Calculated properties

[harmonic transition-state theory on r2SCAN+rVV10//rev-vdW-DF2] SiH₃N(CH₃)₂* → N(CH₃)₂* + SiH₃* on F-precovered, Si-terminated NbSi₂(101̄2) (16.3 F/nm²), 1.53 nm² cell (remark: the same calculation in rev-vdW-DF2 missed its lab check on clean surfaces' barriers; the surface itself rearranges; it may split as it lands; the layer has a lower arrangement that the search missed; a structure isn't fully relaxed; the layer rearranges into a higher form than its reference, and a lower one may exist; may include a further rebuilding of the surface; the barrier may be too low, as DFT didn't follow the whole path; may be too fast, as any rise to the separated fragments isn't counted): decadic logarithm of the forward rate coefficient in s⁻¹ at 200 °C = -9.0, decadic logarithm of the forward rate coefficient in s⁻¹ at 300 °C = -5.3, decadic logarithm of the forward rate coefficient in s⁻¹ at 400 °C = -2.7
[B2GP-PLYP-D3(BJ)//ωB97X-D3(BJ)] gaseous Cr(CO)5(OH2), name: aquapentacarbonylchromium (remark: not checked against measurements; the double hybrid and the other functionals disagree; spin-contaminated): EA (vertical) = -0.16 eV